r2SCAN+rVV10 predicts that C4H8Cl2O (C2/c, No. 15) has an average QTAIM atomic volume of C of 9.0 Å3, an average QTAIM atomic volume of H of 6.4 Å3, an average QTAIM atomic volume of O of 17.0 Å3 and an average QTAIM atomic volume of Cl of 31.5 Å3.
r2SCAN+rVV10 predicts that C5H6N3Br (P-1, No. 2) has an average QTAIM atomic volume of C of 8.5 Å3, an average QTAIM atomic volume of H of 5.9 Å3, an average QTAIM atomic volume of N of 15.2 Å3 and an average QTAIM atomic volume of Br of 35.6 Å3.
r2SCAN predicts that CsSrVO4 (P2_1/m, No. 11) has an average QTAIM atomic volume of Cs of 37.1 Å3, an average QTAIM atomic volume of Sr of 17.6 Å3, an average QTAIM atomic volume of V of 7.4 Å3 and an average QTAIM atomic volume of O of 18.4 Å3.
r2SCAN gives BaPt2Sb2 (P4/nmm, No. 129) an average QTAIM atomic volume of Ba of 25.2 Å3, an average QTAIM atomic volume of Pt of 25.2 Å3 and an average QTAIM atomic volume of Sb of 23.1 Å3.
r2SCAN gives LaMg2Al (Cmcm, No. 63) an average QTAIM atomic volume of La of 28.1 Å3, an average QTAIM atomic volume of Mg of 12.2 Å3 and an average QTAIM atomic volume of Al of 45.8 Å3.
r2SCAN+rVV10 gives CeNdGeCl2 (P3m1, No. 156) an average QTAIM atomic volume of Ce of 22.3 Å3, an average QTAIM atomic volume of Nd of 21.2 Å3, an average QTAIM atomic volume of Ge of 35.0 Å3 and an average QTAIM atomic volume of Cl of 31.6 Å3.
r2SCAN predicts that Li3In2(PO4)3 (P21/c) has an average QTAIM atomic volume of Li of 3.2 Å3, an average QTAIM atomic volume of In of 11.5 Å3, an average QTAIM atomic volume of P of 2.8 Å3 and an average QTAIM atomic volume of O of 15.9 Å3.
r2SCAN gives paracelsian-type SrGa2Si2O8 an average QTAIM atomic volume of Sr of 17.9 Å3, an average QTAIM atomic volume of Ga of 8.7 Å3, an average QTAIM atomic volume of Si of 2.8 Å3 and an average QTAIM atomic volume of O of 17.2 Å3.
r2SCAN gives Sr2Cu3Si (Pmm2) an average QTAIM atomic volume of Sr of 20.0 Å3, an average QTAIM atomic volume of Cu of 23.0 Å3 and an average QTAIM atomic volume of Si of 26.1 Å3.
r2SCAN gives YPd5Sn (P4/mmm, No. 123) an average QTAIM atomic volume of Y of 13.2 Å3, an average QTAIM atomic volume of Pd of 19.1 Å3 and an average QTAIM atomic volume of Sn of 17.0 Å3.
r2SCAN predicts that Ta3W2Pd (P4/mmm) has an average QTAIM atomic volume of Ta of 14.7 Å3, an average QTAIM atomic volume of W of 18.7 Å3 and an average QTAIM atomic volume of Pd of 19.1 Å3.
r2SCAN+U+rVV10 gives Cs2MnBr4Cl2 (I4/mmm, No. 139) an average QTAIM atomic volume of Cs of 35.4 Å3, an average QTAIM atomic volume of Mn of 9.3 Å3, an average QTAIM atomic volume of Br of 35.1 Å3 and an average QTAIM atomic volume of Cl of 30.6 Å3.
r2SCAN gives CaUO2(SeO3)2 (P-1, No. 2) an average QTAIM atomic volume of Ca of 11.9 Å3, an average QTAIM atomic volume of U of 14.7 Å3, an average QTAIM atomic volume of Se of 16.0 Å3 and an average QTAIM atomic volume of O of 15.7 Å3.
r2SCAN+rVV10 gives Mg3MnSe4 (P-43m, No. 215) an average QTAIM atomic volume of Mg of 6.8 Å3, an average QTAIM atomic volume of Mn of 15.6 Å3 and an average QTAIM atomic volume of Se of 42.6 Å3.
r2SCAN gives MgInGaO4 (Imma, No. 74) an average QTAIM atomic volume of Mg of 4.6 Å3, an average QTAIM atomic volume of In of 10.9 Å3, an average QTAIM atomic volume of Ga of 9.1 Å3 and an average QTAIM atomic volume of O of 13.6 Å3.
r2SCAN+rVV10 predicts that C6H18N2O6P2 (P2_1/c, No. 14) has an average QTAIM atomic volume of C of 8.7 Å3, an average QTAIM atomic volume of H of 5.0 Å3, an average QTAIM atomic volume of P of 3.3 Å3, an average QTAIM atomic volume of O of 17.8 Å3 and an average QTAIM atomic volume of N of 8.8 Å3.
r2SCAN gives Co5Ni (P-62m, No. 189) an average QTAIM atomic volume of Co of 10.6 Å3 and an average QTAIM atomic volume of Ni of 10.8 Å3.
r2SCAN predicts that Pt3CuAs8 (R-3, No. 148) has an average QTAIM atomic volume of Pt of 19.4 Å3, an average QTAIM atomic volume of Cu of 12.6 Å3 and an average QTAIM atomic volume of As of 18.2 Å3.
r2SCAN predicts that TaV2Ga2 (P4/mbm, No. 127) has an average QTAIM atomic volume of Ta of 18.1 Å3, an average QTAIM atomic volume of V of 11.6 Å3 and an average QTAIM atomic volume of Ga of 16.5 Å3.
r2SCAN gives Ba2CuGa4Ge3 (P-4m2, No. 115) an average QTAIM atomic volume of Ba of 25.9 Å3, an average QTAIM atomic volume of Cu of 18.9 Å3, an average QTAIM atomic volume of Ga of 19.6 Å3 and an average QTAIM atomic volume of Ge of 24.2 Å3.
r2SCAN gives CaPtSi (Pnma, No. 62) an average QTAIM atomic volume of Ca of 12.6 Å3, an average QTAIM atomic volume of Pt of 26.8 Å3 and an average QTAIM atomic volume of Si of 16.5 Å3.
r2SCAN predicts that LaMgSi (I4/mmm, No. 139) has an average QTAIM atomic volume of La of 25.4 Å3, an average QTAIM atomic volume of Mg of 10.2 Å3 and an average QTAIM atomic volume of Si of 38.2 Å3.
r2SCAN gives Sr2InHfO6 (P21/c) an average QTAIM atomic volume of Sr of 16.4 Å3, an average QTAIM atomic volume of In of 11.1 Å3, an average QTAIM atomic volume of Hf of 9.7 Å3 and an average QTAIM atomic volume of O of 14.2 Å3.
r2SCAN+U predicts that CeAc2CoO6 (P2_1/c, No. 14) has an average QTAIM atomic volume of Ce of 14.9 Å3, an average QTAIM atomic volume of Co of 9.5 Å3, an average QTAIM atomic volume of Ac of 21.4 Å3 and an average QTAIM atomic volume of O of 13.9 Å3.
r2SCAN gives InGa2CrS6 (C2/c, No. 15) an average QTAIM atomic volume of In of 14.9 Å3, an average QTAIM atomic volume of Ga of 12.5 Å3, an average QTAIM atomic volume of Cr of 10.1 Å3 and an average QTAIM atomic volume of S of 25.6 Å3.
r2SCAN predicts that LaFe4Ga8 (I4/mmm, No. 139) has an average QTAIM atomic volume of La of 20.6 Å3, an average QTAIM atomic volume of Fe of 13.2 Å3 and an average QTAIM atomic volume of Ga of 15.8 Å3.
r2SCAN gives NpIr2Si2 (P4/nmm, No. 129) an average QTAIM atomic volume of Np of 19.2 Å3, an average QTAIM atomic volume of Ir of 22.2 Å3 and an average QTAIM atomic volume of Si of 10.4 Å3.
r2SCAN gives Zn2ZrF8 (C2/m, No. 12) an average QTAIM atomic volume of Zn of 8.8 Å3, an average QTAIM atomic volume of Zr of 9.9 Å3 and an average QTAIM atomic volume of F of 14.0 Å3.
r2SCAN gives La2Pd3Sn5 (Ibam, No. 72) an average QTAIM atomic volume of La of 24.0 Å3, an average QTAIM atomic volume of Pd of 22.3 Å3 and an average QTAIM atomic volume of Sn of 24.2 Å3.
r2SCAN gives bismuth antimonate (BiSbO4) (Cmcm, No. 63) an average QTAIM atomic volume of Bi of 19.0 Å3, an average QTAIM atomic volume of Sb of 8.6 Å3 and an average QTAIM atomic volume of O of 13.6 Å3.
r2SCAN gives Os2MnAl (Fm-3m, No. 225) an average QTAIM atomic volume of Os of 19.9 Å3, an average QTAIM atomic volume of Mn of 9.0 Å3 and an average QTAIM atomic volume of Al of 4.2 Å3.
r2SCAN predicts that SrMg2FeH8 (P-3m1) has an average QTAIM atomic volume of Sr of 18.5 Å3, an average QTAIM atomic volume of Mg of 5.4 Å3, an average QTAIM atomic volume of Fe of 11.4 Å3 and an average QTAIM atomic volume of H of 9.0 Å3.